Computed values

optB88-vdW//rev-vdW-DF2 gives SiH3CH3(ads) → SiH2CH3(ads) + H(ads) on WSi2(112) (tetragonal, Si termination, Cl precoverage 8.0 nm⁻²) (surface cell area 1.24 nm²) (remark: the same calculation in rev-vdW-DF2 missed its lab check on clean surfaces' barriers; the layer has a lower arrangement that the search missed; the surface itself rearranges; counts from the reactant's rearranged layer; the top may be too high, as its layer is in a higher form than the reactant's; may include a further rebuilding of the surface; it binds differently on the clean surface) a transition-state energy relative to that on the clean surface, both referenced to the gas phase of 1.48 eV.
rev-vdW-DF2 gives SiH4(a) → SiH3(a) + H(a) on the Mo(321) surface with a preadsorbed fluorine density of 10.8 atoms/nm² (surface cell area 1.11 nm²) (remark: this method missed its lab check on clean surfaces' barriers; the saddle has no imaginary mode on a rigid slab; the layer rearranges into a higher form than its reference, and a lower one may exist; the clean surface's value is doubtful) a transition-state energy relative to that on the clean surface, both referenced to the gas phase of 1.51 eV.
optB88-vdW//rev-vdW-DF2 gives the reaction Ir(C2H4)2(Cp)* → Ir(C2H4)(Cp)* + C2H4* on Ir(211) precovered with 7.7 O per nm² (surface cell area 1.82 nm²) (remark: the same calculation in rev-vdW-DF2 missed its lab check on clean surfaces' barriers; the clean surface was searched harder than the layer; it binds differently on the clean surface; the clean surface's value is doubtful) a transition-state energy relative to that on the clean surface, both referenced to the gas phase of 3.01 eV.
optB88-vdW//rev-vdW-DF2 gives the reaction Ni(CH2CHCH2)(Cp)* → Ni(CH2CHCH2)* + (Cp)* on Si-terminated NiSi2(111) precovered with 5.2 I per nm² (1.15 nm² cell) (remark: the same calculation in rev-vdW-DF2 missed its lab check on clean surfaces' barriers; DFT didn't follow the whole path; it binds differently on the clean surface; the clean surface's value is doubtful) a transition-state energy relative to that on the clean surface, both referenced to the gas phase of 1.22 eV.
r²SCAN+rVV10//rev-vdW-DF2 gives the reaction Rh(acac)(cod)* → Rh(acac)* + cod* on Rh(111) precovered with 1.3 acac per nm² (1.57 nm² cell, acac: acetylacetonate, cod: 1,5-cyclooctadiene) (remark: the same calculation in rev-vdW-DF2 missed its lab check on clean surfaces' barriers; the clean surface's value is doubtful; the slab's lower magnetic state isn't used; it binds differently on the clean surface) a transition-state energy relative to that on the clean surface, both referenced to the gas phase of 1.28 eV.
RPBE//rev-vdW-DF2 gives the reaction Al(CH3)3* → Al(CH3)2* + CH3* on Al-terminated RuAl(100) precovered with 1.9 dmbd per nm² (1.61 nm² cell, dmbd: 2,3-dimethylbutadiene) (remark: the clean surface's cell may differ in width) a transition-state energy relative to that on the clean surface, both referenced to the gas phase of 0.83 eV.
rev-vdW-DF2 gives SiH3CH3* → SiH2CH3* + H* on Co/Si-terminated CoSi(100) with 3.2 Me-amd per nm² (1.56 nm² cell, Me-amd: N,N'-dimethylacetamidinate) (remark: this method missed its lab check on clean surfaces' barriers; the layer has a lower arrangement that the search missed; the clean surface's cell may differ in width) a transition-state energy relative to that on the clean surface, both referenced to the gas phase of 1.14 eV.
rev-vdW-DF2 predicts that the reaction RhCl(CO)* → RhCl* + CO* on Si-terminated MnP-type RhSi(011) (axes b < a < c) precovered with 3.8 Cl per nm² (surface cell area 1.58 nm²) (remark: this method missed its lab check on clean surfaces' barriers; the barrier may be too high, as the path starts above the reactants' lowest state; the saddle has no imaginary mode on a rigid slab; the clean surface was searched harder than the layer) has a transition-state energy relative to that on the clean surface, both referenced to the gas phase of 0.22 eV.
optB88-vdW//rev-vdW-DF2 gives the reaction RuOF4* + Al* → RuOF3* + AlF* on Ru(0001) precovered with 13.8 Al per nm² (surface cell area 1.02 nm²) (remark: the same calculation in rev-vdW-DF2 missed its lab check on clean surfaces' barriers; the barrier may be too high, as the path starts above the reactants' lowest state; the barrier may be too low, as DFT didn't follow the whole path; the clean surface was searched harder than the layer) a transition-state energy relative to that on the clean surface, both referenced to the gas phase of -0.82 eV.
optB88-vdW//rev-vdW-DF2 predicts that the reaction SiH3N(CH3)2* → N(CH3)2* + SiH3* on Si-terminated C54-TiSi2(111) precovered with 13.2 F per nm² (surface cell area 1.36 nm²) (remark: the same calculation in rev-vdW-DF2 missed its lab check on clean surfaces' barriers; the layer has a lower arrangement that the search missed; the barrier may be too high, as the path starts above the reactants' lowest state; the surface itself rearranges; counts from the reactant's rearranged layer; the top may be too high, as its layer is in a higher form than the reactant's; the search may have missed a lower arrangement of the layer; may include a further rebuilding of the surface; the layer is metastable; the clean surface's value is doubtful; it binds differently on the clean surface) has a transition-state energy relative to that on the clean surface, both referenced to the gas phase of 0.58 eV.
optB88-vdW//rev-vdW-DF2 gives the reaction Co(tmeda)* → Co(CH3N(CH2)CH2CH2N(CH3)CH3)* + H* on Al/Co-terminated CoAl(110) precovered with 5.5 AlCl per nm² (0.91 nm² cell, tmeda: tetramethylethylenediamine) (remark: the same calculation in rev-vdW-DF2 missed its lab check on clean surfaces' barriers; it binds differently on the clean surface) a transition-state energy relative to that on the clean surface, both referenced to the gas phase of 0.58 eV.
r²SCAN+rVV10//rev-vdW-DF2 gives H2(ads) → 2 H(ads) on Al/Rh-terminated RhAl(110), H precoverage 13.8 nm⁻² (surface cell area 1.01 nm²) (remark: the same calculation in rev-vdW-DF2 missed its lab check on clean surfaces' barriers; getting through the layer probably has a higher barrier; it binds differently on the clean surface; the top lies below the separated reactants or products) a transition-state energy relative to that on the clean surface, both referenced to the gas phase of 0.61 eV.
optB88-vdW//rev-vdW-DF2 predicts that the reaction Al(CH3CH(CH2)CH3)3* → Al(CH3CH(CH2)CH3)2* + CH3CH(CH2)CH3* on Al/Sc-terminated Al3Sc(111) precovered with 6.9 Cl per nm² (surface cell area 2.03 nm²) (remark: the same calculation in rev-vdW-DF2 missed its lab check on clean surfaces' barriers; the layer rearranges into a higher form than its reference, and a lower one may exist; it binds differently on the clean surface) has a transition-state energy relative to that on the clean surface, both referenced to the gas phase of 1.00 eV.
RPBE//rev-vdW-DF2 predicts that the reaction SiH2I2* → SiHI2* + H* on Si-terminated CoSi2(111) precovered with 3.6 CO per nm² (1.12 nm² cell) (remark: the clean surface's value is doubtful) has a transition-state energy relative to that on the clean surface, both referenced to the gas phase of 0.56 eV.
optB88-vdW//rev-vdW-DF2 gives the reaction Al(CH3)3* → Al(CH3)2* + CH3* on Al/Ni-terminated NiAl(110) precovered with 3.0 (EtCp) per nm² (surface cell area 1.64 nm²) (remark: the same calculation in rev-vdW-DF2 missed its lab check on clean surfaces' barriers; the saddle has no imaginary mode on a rigid slab; the layer rearranges into a higher form than its reference, and a lower one may exist; it binds differently on the clean surface; the clean surface's cell may differ in width; the top lies below the separated reactants or products) a transition-state energy relative to that on the clean surface, both referenced to the gas phase of 0.49 eV.
RPBE//rev-vdW-DF2 predicts that the reaction TiCpCl3* + H* → TiCpCl2* + HCl* on Al-terminated Al3Ti(110) precovered with 17.1 H per nm² (surface cell area 1.4 nm²) (remark: the layer rearranges into a higher form than its reference, and a lower one may exist; the search may have missed a lower arrangement of the layer; the clean surface's value is doubtful; it binds differently on the clean surface) has a transition-state energy relative to that on the clean surface, both referenced to the gas phase of 1.54 eV.